diamond (C), carbon–germanium defect pair ($\mathrm{C_{i}}$–$\mathrm{Ge_{C}}$), charge -2, Cs symmetry, local vibrational mode: the 5th highest of 5 found about its light atoms, mostly of atoms other than the defect's C / r²SCAN (remark: the defect has a further local mode, which wasn't calculated) / modal kinetic energy fraction (one C at 1.38 Å from the defect C): 0.16 / fraction of the mode's kinetic energy on a nearby C atom (largest contribution among 5 such atoms): 0.16 / modal KE fraction (nearby C, 2nd highest value of 5): 0.14 / modal kinetic energy fraction (one C at 1.33 Å from the defect C): 0.09 / modal kinetic energy fraction (one C at 1.37 Å from the defect C): 0.07 / mode kinetic energy fraction on the 3rd-largest contributor of 5 nearby C atoms: 0.05